First-principles data

Formula  Space group  Theory  Remark  Mixing enthalpy with respect to P4/mmm In$_6$GaBi and P4/mmm Sn$_6$GaBi [meV per atom]
tetragonal InSn$_5$GaBi  P4/mmm  DFT-LDA  doubtful: it includes the strain energy of another functional's geometry  6.165